{"formula": "monoclinic CdBeSe₂", "sg": "C2", "xc": "DFT (r2SCAN)", "a-axis lattice constant [Å]": 5.534, "b [Å]": 5.532, "cell length c [Å]": 5.874, "density ρ [g cm⁻³]": 5.160, "average nearest-neighbor distance [Å]": 2.373, "average bond length from Cd to its 4 closest atoms [Å]": 2.623}
{"formula": "monoclinic RuAsTe", "sg": "P2₁/c", "case": "under +3.6% shear between [100] and [010]", "xc": "RS-DDH", "computed energy gap [eV]": 1.28}
{"formula": "tetragonal Ca₂SeF₂", "sg": "I4/mmm", "xc": "DFT (r2SCAN)", "cell volume per atom [A^3/atom]": 17.5}
{"formula": "tetragonal Li₂ClI", "sg": "I4̄2d", "case": "(001)-plane biaxial strain: -1.5%", "xc": "evGW0@PBEsol", "computed energy gap [eV]": 6.86}
{"formula": "monoclinic Y₂LuLaO₆", "sg": "Pm", "xc": "r2SCAN0", "computed energy gap [eV]": 6.50}
{"formula": "rhombohedral CuCdBa₂", "sg": "R3m", "xc": "HISS", "DOS near E_F (about ±0.2 eV) [states/eV per atom]": 0.767, "mean Fermi velocity ⟨v_F⟩ [10⁵ m/s]": 4.236}
{"formula": "rhombohedral GaInCdSiO₆", "sg": "R3", "xc": "HLE16", "average high-frequency dielectric constant": 3.640, "direction-averaged n(0)": 1.908}
{"formula": "trigonal SnZrHf₂Se₈", "sg": "P3m1", "xc": "r2SCAN+SOC", "remark": "doubtful: it includes the strain energy of another functional's geometry", "ΔE_f [eV/atom]": -1.27}
{"formula": "orthorhombic In₄Pt₃", "sg": "Cmmm", "xc": "hybrid DFT (HSE06)", "computed energy gap [eV]": 0.00}
{"formula": "tetragonal AlAuNb", "sg": "I4mm", "xc": "hybrid DFT (HSE06)", "remark": "doubtful: it includes the strain energy of another functional's geometry", "ΔE_f [eV/atom]": -0.34}
{"formula": "monoclinic Zn₂Cd₄Se₃STe₂", "sg": "C2", "xc": "DFT (r2SCAN)", "cell volume per atom [A^3/atom]": 28.1}
{"formula": "cubic AgAuY₂", "sg": "Fm3̄m", "xc": "WC", "computed energy gap [eV]": 0.00}
{"formula": "HfTiSi", "sg": "P4/nmm", "xc": "DFT (r2SCAN)", "cell volume per atom [A^3/atom]": 17.1}
{"formula": "orthorhombic magnesium selenide", "sg": "Pmmn", "xc": "DFT (PBEsol)", "G_H [GPa]": 11.02, "Hill Young's modulus E_H [GPa]": 29.69, "ν_H": 0.347, "polycrystalline P-wave velocity [km/s]": 3.931, "isotropic aggregate V_S [km/s]": 1.901}
{"formula": "Ti2SnS6", "sg": "P-3m1", "xc": "rVV10", "lowest q = 0 optical phonon frequency ν_opt (minus sign if imaginary) [1/cm]": 23.32}
{"formula": "trigonal diindium selenide", "sg": "P3̄m1", "xc": "hybrid DFT (HSE06)", "DOS near E_F (about ±0.2 eV) [states/eV per atom]": 0.266, "mean Fermi velocity ⟨v_F⟩ [10⁵ m/s]": 6.777}
{"formula": "tetragonal ZnNiPtTi", "sg": "I4̄m2", "case": "-2.25% [100] uniaxial strain, lateral dimensions fixed", "xc": "DFT (r2SCAN)", "average nearest-neighbor distance [Å]": 2.616, "shortest Pt–neighbor distance in the first coordination shell [Å]": 2.628, "maximum first-shell bond length around platinum [Å]": 2.692}
{"formula": "orthorhombic Ir₂MoHf₃", "sg": "Cmmm", "xc": "PET-MAD-S 1.6 (machine-learned potential)", "cell volume per atom [A^3/atom]": 17.5}
{"formula": "tetragonal AgPd₃Zr₂", "sg": "P4mm", "xc": "DFT (LDA)", "cell volume per atom [A^3/atom]": 16.7}
{"formula": "tetragonal Al₅IrTi", "sg": "P4/mmm", "xc": "hybrid DFT (HSE06)", "DOS near E_F (about ±0.2 eV) [states/eV per atom]": 0.302, "G_H [GPa]": 71.61, "Hill Young's modulus E_H [GPa]": 181.2, "C11 [GPa]": 247.7, "C12 [GPa]": 55.98, "C13 [GPa]": 78.11}
{"formula": "tetragonal AlAuS₂", "sg": "I4/mcm", "xc": "DFT (r2SCAN)", "DOS near E_F (about ±0.2 eV) [states/eV per atom]": 0.145}
{"formula": "tetragonal AlCuMo₂", "sg": "P4/mmm", "xc": "hybrid DFT (HSE06)", "lowest q = 0 optical phonon frequency ν_opt (minus sign if imaginary) [1/cm]": 143.4}
{"formula": "monoclinic Y₄N₂S₂Se", "sg": "C2/m", "xc": "DFT (r2SCAN)", "ΔE_f [eV/atom]": -2.20}
{"formula": "tetragonal Ga₂SiTe", "sg": "I4̄2d", "case": "-2% uniaxial strain parallel to [001]", "xc": "DFT (PBEsol)", "total energy per atom referenced to zero strain [meV per atom]": 1.991, "uniaxial normal stress (compression negative) [GPa]": -1.225}